DFT results

interstitial H near the interface of amorphous SiO2 on monolayer MoS2, 0.4 Å into the monolayer MoS2 from interface 2, bonded to 1 O at charge +1, bonded to 1 S at charge -1 by TASK (remark: one site in one model; a metastable level in HSE06; includes a wider rearrangement of the stack; the same calculation in HSE06 missed its lab check) -> Et − EV (+1/0, ML MoS2) 1.70 eV
S_O near the amorphous HfO2/MoS2 monolayer heterointerface, 3-coordinated site (all Hf) in amorphous HfO2, 1.2 Å away from interface 1 by r²SCAN+rVV10 (remark: one site in one model; a metastable level in HSE06; the glass itself may hold the carrier; includes a wider rearrangement of the stack; the same calculation in HSE06 missed its lab check) -> Et − EV (+2/0, ML MoS2) 0.72 eV, Et − EV (+1/0, ML MoS2) 0.40 eV